{"formula": "β-NaFeO2-type LiInS2", "xc": "AMSET (on r²SCAN's bands)", "electron mobility in the cell [cm2/V·s]": 86.1, "μh in the photovoltaic cell [cm2/V·s]": 7.9}